First-principles data

Crystal	System	Theory	Remark	Result
crystalline IrMo on amorphous HfSiO4	-	r²SCAN	a learned potential made the glass	vacuum work function of the electrode cleaved from the insulator 4.855 eV; rigid work of separation 1.763 J/m2
film of Cd(0001) on CaO(110) (rock salt structure)	-	r2SCAN+rVV10 with HSE06 band edges	-	n-type Schottky barrier height 1.95 eV
Hf5Ga3 on BAs(001)	-	r2SCAN with HSE06 band edges	this method failed its lab check	n-type Schottky barrier height 0.80 eV; p-type Schottky barrier height 0.96 eV
amorphous Pr2Si2O7 on GaP	-	r2SCAN with hybrid band edges	a learned potential made the glass; this method failed its lab check; 4f levels left out	conduction-band offset ΔE_c (Pr₂Si₂O₇ relative to GaP) 2.136 eV; valence-band offset ΔE_v (barrier for holes) 2.391 eV
Pt₂Si(100) (I4/mmm)/BaCu₄S₃(011) (Cmcm)	-	r2SCAN+rVV10 with HSE06 band edges	this method failed a lab check: a barrier's change between two metals on one substrate	n-type Schottky barrier height 0.39 eV; p-type Schottky barrier height 0.47 eV
amorphous Sr0.7Al0.3O0.99N0.11 on Ge	-	dielectric-dependent PBE0	a learned potential made the glass; this method failed its lab check	theoretical band gap of the dielectric 4.035 eV
Ru(0001) on AlF3(01−12) (rhombohedral trifluoride structure)	-	r2SCAN+rVV10	-	vertical distance across the interface 2.09 Å
Si(001)/NiSi(001) heterointerface with Sn atoms occupying Si sites	1.12×10¹⁴ atoms/cm²	r²SCAN	the contact is strongly strained; an idealized interface; this method failed its lab check	energy with respect to the main interfacial site when replacing Si in the silicon interior 0.68 eV; energy change on moving the dopant from the main interface site to the Si lattice site in the seventh atomic layer on the Si side 0.62 eV; relative energy (Si site in the 3rd Si atomic layer vs. main interface site) 0.37 eV; E_rel (substitutional, Si atomic layer 2, main interface site = 0) 0.14 eV; substitutional impurity energy in the first atomic plane of silicon, referenced to the principal interfacial site 0.00 eV; ΔE (substituting for Si in NiSi atomic layer 2, relative to the main interface site) 0.12 eV
In₀.₃₇₅Al₀.₆₂₅As₀.₉₃₇₅Sb₀.₀₆₂₅/GaAs interface, pseudomorphic on GaAs(001)	-	HSE06 + SOC	-	conduction band offset ΔE_c (positive if lower in In₀.₃₇₅Al₀.₆₂₅As₀.₉₃₇₅Sb₀.₀₆₂₅) -0.193 eV; valence band offset ΔE_v (positive if lower in GaAs) -0.065 eV; theoretical E_g(In₀.₃₇₅Al₀.₆₂₅As₀.₉₃₇₅Sb₀.₀₆₂₅) 1.562 eV; theoretical E_g(GaAs) 1.304 eV
α-Ga₂O₃(0001)/V interface	-	r²SCAN	-	interfacial energy -3.12 J/m2
P-4m2 InGaAs2(100) [zincblende (110)] on P-3m1 CaMg2Sb2(0001)	-	r2SCAN+rVV10 with HSE06 band edges	-	valence band offset ΔE_v (positive if lower in CaMg₂Sb₂) -0.14 eV; conduction band offset ΔE_c (positive if lower in CaMg₂Sb₂) -0.76 eV
F-43m SiC(110) on F-43m LiAlGe(110)	-	r2SCAN+rVV10 with HSE06 band edges	-	valence band offset ΔE_v (positive if lower in LiAlGe) -1.81 eV; conduction band offset ΔE_c (positive if lower in LiAlGe) 0.09 eV
InP(100)/PdSn₃ interface	-	r²SCAN	-	interfacial energy 0.74 J/m2
film of Ta(110) on Ti-terminated Ti₂SnC(0001) (211 MAX structure)	-	r2SCAN+rVV10	-	separation work 4.66 J/m2; W_ad (capped at 2γ_metal) 4.66 J/m2; angle of contact 51 deg; vertical distance across the interface 2.46 Å
RbPrSe₂(101̄4) (R3̄m) on a Ca₄As₂O(001) (I4/mmm) substrate	-	r2SCAN+rVV10	-	ideal work of separation (W_sep) 1.11 J/m2; minimum interfacial distance 2.83 Å; dipole potential step across the interface 0.13 eV
film of Sn(100) on MgTiO₃(0001) (ilmenite structure)	-	r2SCAN+rVV10	-	vertical distance across the interface 2.48 Å